According to SevenNet-l3i5 (machine-learned potential), Fe_Ru in MnRu2As (Fm-3m, #225) (1 in 16) has a substitution energy of 0.74 eV.
According to DFT-r2SCAN, the (010) surface of VMo3 (Immm) (4.4 Å film) has a calculated band gap of 0.00 eV.
At the DFT-r2SCAN level, ZnHfO3 (Pnma, #62) shows a volume of 11.2 Å³/atom.
At the GAM level, BeTlBr3 (001) (C2/m, #12) (21.7 Å film) shows an electron affinity of 2.82 eV.